Crystal; Symmetry; System; Theory; Remark; Result
O diffusion along the coincidence interface of Rh(111) with O-terminated α-quartz SiO2(0001); -; matched at 13:4 surface cells, rotated by 13.9°, SiO2 strained by -1.5% and -1.5%; DFT (PBEsol); "the same calculation in r2SCAN missed its lab check; an idealized interface"; segregation energy referenced to the solute's lowest-energy site in bulk Rh (negative values favor segregation) -2.29 eV
CH2NCC adsorbed on Ni/Si-terminated NiSi(111); -; -; rev-vdW-DF2; -; "q_Bader(ads) -2.79 e; work-function difference between the surface with and without the adsorbate, one adsorbate per 1.16 nm² -0.25 eV; largest harmonic frequency of the adsorbed species 3045 cm⁻¹"
bare Ru(0001) surface; -; "reaction Ta(NMe2)5 → C10H29N5Ta* + H* (by C-H scission; Ta(NMe2)5 = pentakis(dimethylamido)tantalum) at a full inhibitor layer of aniline (bound by aniline → C6H6N* + ½ H2; 1.9 per nm²), surface cell area 1.57 nm², p = 10 Pa"; transition-state theory on rev-vdW-DF2//r2SCAN+rVV10; "not checked against measurements; with estimated vibrations"; "Arrhenius activation energy at 250 °C, relative to the adsorbed state 0.53 eV; log10(k/s⁻¹) from the adsorbed state at 250 °C 4.4; log10 of the probability of reaction per gas-surface collision at 250 °C -7.5"
gaseous YCp2(SiH3); -; -; PBE0-D3(BJ); -; "smallest Y-C interatomic distance, central atom to ligand 2.606 Å; longest Y–C distance from central atom to ligand 2.618 Å; R(Y-Si), central atom-ligand 2.911 Å; intrinsic atomic orbital charge on the central Y 1.20 e; q_Bader(Y), central atom 1.90 e"
Nb; -; niobium-vacancy-assisted migration of niobium-site molybdenum, path: the lowest for long-range travel; DFT (PBEsol); "a rival form or path lies close; an unconfirmed saddle; this method missed its lab check"; activation volume for migration (positive when the barrier increases with pressure) 0.2 Å^3
bare Cu(111) surface; -; "reaction [C6H13S]* + HfCl4 → Cl* + [C6H13S]HfCl3 at a full inhibitor layer of hexanethiol (bound by HexSH → C6H13S* + ½ H2; 6.1 per nm²), surface cell area 1.48 nm², p = 10 Pa"; transition-state theory on optB88-vdW//r2SCAN+rVV10; "not checked against measurements; from a constrained structure, not a true saddle; with estimated vibrations"; log10(k/s⁻¹) from the adsorbed state at 250 °C -23.3
gas-phase dissociative ionization e⁻ + triaz → CH3CHNNNCH(CH3)2⁺ + CH3 + 2 e⁻; -; parent molecule: the neutral radical of the 1,3-diisopropyltriazenido ligand; B2GP-PLYP-D3(BJ)//ωB97X-D3(BJ); not checked against measurements; reaction threshold energy from thermochemistry at 0 K 8.94 eV
CH2CCHCH(ads) → CH2CCHC(ads) + H(ads) on the Ir(111) surface; -; -; harmonic transition-state theory on r2SCAN+rVV10//rev-vdW-DF2; the same calculation in rev-vdW-DF2 missed its lab check on barriers; "decadic logarithm of the forward rate coefficient in s⁻¹ at 200 °C 9.3; decadic logarithm of the forward rate coefficient in s⁻¹ at 300 °C 10.0; decadic logarithm of the forward rate coefficient in s⁻¹ at 400 °C 10.4; lg(k_rev/s⁻¹) at 300 °C, site-normalised, unit coverages 8.7"
amorphous Al2O3 with 7.2 OH/nm²; -; reaction Hf(NEtMe)4 → Hf(NEtMe)3* + NEtMe* (Hf(NEtMe)4 = tetrakis(ethylmethylamido)hafnium), cell footprint 2.22 nm²; rev-vdW-DF2//r2SCAN+rVV10; "not checked against measurements; one patch of a glass that a learned potential made; the slab has a lower form"; energy change from isolated reactants to adsorbed products, surface annealed -1.27 eV
TaN; P-6m2, #187; WC-type, equibiaxial tensile strain in the (10-10) plane, relaxed along the plane normal; DFT (PBEsol); not checked against measurements; "first-peak true stress of the perfect crystal in biaxial tension 59.1 GPa; biaxial ε_eng at σ_peak 16 %"
interstitial H near the interface of SiO2 on Si0.75Ge0.25(110) strained to Si; -; 5.2 Å from interface 2 in a-SiO2, bonded to 1 O for q = +1 and to 1 Si for q = -1; HISS; "one site in one model; one charge is only metastable; the same calculation in HSE06 missed its lab check"; "+1/0 trap level above the Si0.75Ge0.25 valence band edge 1.63 eV; +1/-1 trap level above the Si0.75Ge0.25 valence band edge 1.17 eV"
single Ni-for-Al substitution 4.9 Å under the mixed Al–Sc termination of Al3Sc(111); -; -; RPBE on rescaled rev-vdW-DF2 geometries; the same calculation in rev-vdW-DF2 missed its lab check on pure metals; E_f(Ni_Al) referenced to solid Al and FM bulk Ni -0.03 eV